Crystal & Symmetry & Functional & Transverse wave speed c$_{T}$ in a polycrystalline solid [km s⁻¹] & Debye temperature derived from elastic moduli [K] \\
\hline
orthorhombic AlIr$_{3}$Rh$_{3}$Ti & Fmmm & PET-OMAD-S (machine-learned potential) & 3.062 & 423.7 \\
monoclinic AgCu$_{7}$La$_{2}$Si$_{4}$ & Cm & PET-OMAD-S (machine-learned potential) & 2.686 & 358.5 \\
Co2TiSnO6 & R3 & MACE-MPA-0 (machine-learned potential) & 3.239 & 483.1 \\
trigonal ordered Al$_{0.875}$In$_{0.125}$P & P$\bar{3}$m1 & PET-OMat-S (machine-learned potential) & 2.977 & 388.4 \\
monoclinic ordered Cd$_{0.6}$Zn$_{0.4}$Se$_{0.2}$Te$_{0.4}$S$_{0.4}$ & Pm & MACE-MPA-0 (machine-learned potential) & 1.801 & 197.3 \\
orthorhombic In$_{3}$Li$_{2}$NaNb$_{3}$Rh$_{3}$ & Imm2 & SevenNet-l3i5 (machine-learned potential) & 1.519 & 201.5 \\
triclinic Li$_{2}$OS$_{2}$Sn & P1 & MACE-MPA-0+D3(BJ) (machine-learned potential) & 2.291 & 292.3 \\
KNa3Ag2SbBi & Pm & SevenNet-l3i5 (machine-learned potential) & 1.338 & 144.3 \\